Mo₄SSe₇ (space group Cm, No. 8) by r2SCAN+rVV10 => CBM effective mass 0.63 m0
Li4Hf2MoWO12 (space group C2) by PBE (remark: doubtful) => CBM effective mass 6.29 m0
Cd2AsP3 (space group C2) by r2SCAN => CBM effective mass 0.29 m0
Al₃Ga₂P₃As₂ (space group Imm2, No. 44) by PW91 (remark: doubtful) => CBM effective mass 0.38 m0
PbGeBi₂Te₅ (space group P1, No. 1) by GLLB-SC (remark: doubtful) => CBM effective mass 0.22 m0
TiCs₂Cl₃Br₃ (space group R3m, No. 160) by PBEsol => CBM effective mass 2.25 m0
B₆N₃AsP₂ (space group P31m, No. 157) by PBEsol (remark: doubtful) => CBM effective mass 0.48 m0
Al₃Ga₂InAs₄P₂ (space group P1, No. 1) by PBE => CBM effective mass 0.10 m0
zinc metastannate (space group C2/m, No. 12) by r2SCAN => CBM effective mass 0.27 m0
PtSnZr₂S₈ (space group C2/m, No. 12) by optB88-vdW => CBM effective mass 0.60 m0
KLiNb2O6 (space group R3) by PBEsol => CBM effective mass 1.01 m0
TiHfPbSrO₆ (space group Pmmm, No. 47) by WC => CBM effective mass 0.67 m0